[BLYP] LaTiMnB2 [F222] (remark: doubtful: it includes the strain energy of another functional's geometry): enthalpy of mixing ΔH_mix from the I4/mmm end members LaMn2B2 and LaTi2B2 = 56.48 meV atom⁻¹